Calculated properties

| formula | space group | case | method | result |
|---|---|---|---|---|
| trigonal Mg3Zn3S4Se2 | P3m1 | - | DFT (r2SCAN) | min. optical phonon freq. at Γ (imag. as negative) 34.73 1/cm; directionally averaged lattice thermal conductivity κL at room temperature 11.71 W/(m·K); in-plane (⊥ c) lattice thermal conductivity at room temperature 14.52 W/(m·K); average lattice thermal conductivity of the isotopically pure crystal at room temperature 12.25 W/(m·K) |
| rhombohedral Zr2Ti2C3 | R-3m | - | HISS | calculated band gap Eg 0.00 eV |
| rhombohedral Ag2TlBiCl6 | R3 | +3% biaxial strain in the (0001) plane, other dimensions held | DFT (PBEsol) | min. optical phonon freq. at Γ (imag. as negative) 11.68 1/cm; average high-frequency dielectric constant 4.324; long-wavelength refractive index n∞ averaged over polarisation directions 2.079; optical birefringence (extraordinary minus ordinary) -0.067 |
| orthorhombic Li3Ti3Ir3SnSi2 | Imm2 | +0.75% biaxial strain in the (100) plane | DSH | calculated Eg^dir 1.815 eV |
| hexagonal WMo3S8 | P-6m2 | +3.38% shear strain between [1-100] and [0001] | rVV10 | calculated Eg^dir 1.413 eV |
| tetragonal aluminum antimonate | I-4 | - | DFT (r2SCAN) | VRH shear modulus G 12.16 GPa; E_VRH 29.62 GPa; elastic stiffness c11 44.02 GPa; elastic stiffness c12 -9.01 GPa; elastic stiffness c13 13.82 GPa |
| rhombohedral H3SBr | R3m | -1.5% uniaxial strain along [1-100] | PBEsol+D4 | min. optical phonon freq. at Γ (imag. as negative) 123.4 1/cm |
| cubic cesium lithium sulfate | F-43m | on the lattice of CsLiSeO4 | r²SCANh | calculated Eg^dir 6.449 eV |